Calculated properties

compound	symmetry	functional	remark	calculated band gap [eV]	experimental value
MgAuScO3	P21/m	r²SCAN	-	2.26	-
W8Sb16O47Se	P1	r²SCANh	-	1.90	-
triclinic W2MnKO8	P-1	HSE06	-	2.90	-
triclinic W2BiSe3SBr2Cl	P1	HSE06	-	0.91	-
rhombohedral ZnErTlS3	R-3m	HSE06	4f levels left out	1.99	-
hexagonal Sn3Hg2IrNa3	P-62m	r²SCAN	-	0.00	-
rhombohedral AlCdSbSe	R3m	HSE06+D3	-	1.36	-
Ca2SnS4	Pnma	HSE06	-	3.44	Ca2SnS4 (orthorhombic): band gap = 2.32 eV
rhombohedral dicalcium ferrite	R-3m	r²SCAN+U	-	1.99	-
AgZn3GaS5	P1	HSE06	-	2.80	-
hexagonal Bi3Zr5	P6_3/mcm	HSE06	-	0.00	-
Er2Pt9Ga3	Cmcm	r²SCAN	4f levels left out	0.00	-